DFT results

| crystal | system | theory | remark | result |
|---|---|---|---|---|
| pristine Ru(0001) | reaction tBuCOOH → C5H9O2* + H* (by C-H scission; tBuCOOH = pivalic acid), 1.01 nm² slab cell, gas phase at 10 Pa | transition-state theory on r2SCAN+rVV10 | this method missed its lab check on sticking probabilities; assumes that the H is carried off; with estimated vibrations | common logarithm of the net per-site reaction rate in s⁻¹ at 150 °C, competition from other reactions ignored 4.1; common logarithm of the net per-site reaction rate in s⁻¹ at 250 °C, competition from other reactions ignored 4.2; common logarithm of the net per-site reaction rate in s⁻¹ at 350 °C, competition from other reactions ignored 3.7; common logarithm of the net per-site reaction rate in s⁻¹ at 450 °C, competition from other reactions ignored 3.3 |
| amorphous In-Ga-Zn-O (In:Ga:Zn = 2:2:1) | O atom (bonded to 2 In and 1 Ga; 2.82 Å from the defect) at interstitial H (charge +1; as a hydroxyl; nearest metals In at 2.6 Å, In at 2.8 Å, In at 2.9 Å, In at 3.0 Å and Ga at 3.1 Å) | r²SCAN | not checked against measurements; a learned potential made the glass; without the cell's charged background, about 0.2 eV higher per unit of positive charge; with the core hole its sign may differ | initial-state O 1s core-level binding energy shift relative to the O average in the defect-free film 0.35 eV; initial-state chemical shift of the O 1s XPS binding energy from the same atom's defect-free value 0.11 eV |